Calculated properties

Tl2Cu2ZrS4 (C2/m), neutral S on the Cu site, 27-atom supercell by HISS => computed energy gap between occupied and unoccupied states 0.000 eV
sodium zinc arsenate (NaZnAsO4) (I-4), Sb substitutional on Zn, substitution level 1/5 by r²SCAN => lattice parameter c 8.414 Å, avg. dopant–NN distance (4 neighbors) 2.127 Å, change in cell volume per atom 3.462 %
Cu3AsS4 (P-43m) by HSE => density of states within about 0.4 eV of the Fermi energy 0.145 states/eV per atom
Sc4C3 (I-43d) by r2SCAN+SOC => computed largest E_g near the Fermi energy 0.582 eV, computed energy gap between occupied and unoccupied states 0.582 eV
RbLiSnF6 (P312), neutral F vacancy, 27-atom cell by r2SCAN+D3(BJ)-ATM => total spin magnetic moment of the cell 1 Bohr magnetons, maximum site-projected spin moment 0.149 Bohr magnetons
LaZnPO (P4/nmm), (1 0 1) facet, 3.6 Å thin film by AM05 => ionization potential 3.8 eV
TaSeTe (P3m1), two-dimensional crystal, number of layers: 1 by r2SCAN+D3(BJ) => energy of cleavage 0.5 J/m²
ZnAl (P4/mmm), (1 1 0) facet, 6.0 Å thin film by rev-vdW-DF2 => density of states within about 0.2 eV of the Fermi energy 0.445 states/eV per atom
LiAlP2S6, two-dimensional crystal by sX-LDA => computed largest E_g near the Fermi energy 3.464 eV, computed energy gap between occupied and unoccupied states 3.464 eV
Ta3Nb2CrC6 (P3m1), Mn substitutional on Cr, substitution level 1/4 by GGA-PBEsol => density of states within about 0.4 eV of the Fermi energy 0.379 states/eV per atom, spin polarisation near the Fermi level 8.32 %, total spin magnetic moment of the cell 6.638 Bohr magnetons, maximum site-projected spin moment 1.840 Bohr magnetons
K2PdF4 (P4/mmm), neutral Pd vacancy, 28-atom cell by optPBE-vdW (remark: doubtful: the moment doesn't fit the electron count, so bands are partly filled on this k-mesh) => total spin magnetic moment of the cell 0.694 Bohr magnetons, maximum site-projected spin moment 0.155 Bohr magnetons
Sn3Te2S2 (C2/m) by GGA-PBEsol (remark: without LO-TO splitting) => maximum zone-center phonon frequency (no LO-TO splitting) 242 cm^-1
TiFePt14 (P4/mmm), neutral Pt vacancy (site 5 of 5), 32-atom cell by r²SCAN => average outward breathing displacement of the defect's nearest neighbours -0.063 Å, largest host-atom relaxation distance 0.082 Å
1T-platinum disulphide, Ga substitutional on Pt, substitution level 1/9 by r2SCAN+rVV10 => substitution energy E_sub -0.1 eV
InGaAl3Sb5 (Cm), (0 1 0) facet, 6.6 Å thin film by HSE => mean nearest-neighbor separation 2.676 Å, distance between the top and bottom atomic planes of the slab 5.139 Å, minimum nearest-neighbour distance 2.640 Å
Pt8Ag (P-31m), (0001) facet, 13.6 Å thin film by LDA => work function Φ 6.1 eV